Computed values

[r2SCAN] Ti2GaGeC (P2_1/m): magnetization M = 0.0 μB per atom
[r2SCAN] Ir5Si4 (P-1): magnetization M = 0.0 μB per atom
[r²SCAN+rVV10] Ba3H2Si2O6 (R-3m): magnetization M = 0.0 μB per atom
[r²SCANh] Ba2HfTiO6 (Fm-3m): magnetization M = 0.0 μB per atom